Simulation summary

| compound | case | theory | remark | result |
|---|---|---|---|---|
| Ge dangling bond backed by two Si and one Ge near the interface of SiO2 on relaxed Si0.5Ge0.5(001) | within Si0.5Ge0.5, 0.6 Å from interface no. 2 | DFT-HSE06 | one site in one model; one charge is only metastable; this method failed its lab check on Si and SiC | ε(+1/0) − E_VBM, Si0.5Ge0.5 -0.34 eV |
| a Ge vacancy near the interface of pseudomorphic Si0.5Ge0.5 on Si(001) | 2.1 Å into the Si0.5Ge0.5 from interface 1, at a site bonded to 4 Si | DFT-HSE06 | one site in one model; a nearby site is lower; a lower state of another sort isn't counted; not converged with the cell's size; this method missed its lab check | ε(-1/-2) − E_VBM, Si0.5Ge0.5 0.36 eV; trap depth below the Si0.5Ge0.5 conduction band edge, -1/-2 transition 0.37 eV; trap energy E_T − E_V for the -1/-2 transition, referenced to the Si valence band 0.88 eV; E_c − E(-1/-2), Si 0.25 eV |